Task: estimate the r²SCAN result for Fr₂NaGaF₆ in Fm3̄m (remark: without LO-TO splitting).
Answer: highest zone-center phonon 484 cm-1

Q: What does HSE give for Ni2GeO4 in Fd-3m (+2% biaxial strain in the (001) plane, other dimensions held) (remark: without LO-TO splitting)?
A: The highest zone-center phonon is 733 cm-1.

Q: What does GGA-PBEsol give for Pd5Pt in P4/mmm (on the lattice of Pd5Ni) (remark: without LO-TO splitting)?
A: The highest zone-center phonon is 253 cm-1.

Task: estimate the GGA-PBEsol result for n = 3 Ruddlesden–Popper Sr₄Ti₃O₁₀ (-0.8% biaxial strain in the (110) plane) (remark: without LO-TO splitting).
Answer: highest zone-center phonon 752 cm-1

Task: estimate the GGA-PBEsol result for BaInGa₃ in I4̄m2 (+3% biaxial strain in the (001) plane, other dimensions held) (remark: without LO-TO splitting).
Answer: highest zone-center phonon 186 cm-1

Q: What does DFT-LDA give for Ga₂Al₂P₃Sb in C2 (remark: without LO-TO splitting)?
A: The highest zone-center phonon is 439 cm-1.

Task: estimate the HSE result for Au₃InSnBi in R3 (remark: without LO-TO splitting).
Answer: highest zone-center phonon 150 cm-1

Task: estimate the r²SCAN result for TiGaSi in Cmcm (remark: without LO-TO splitting).
Answer: highest zone-center phonon 402 cm-1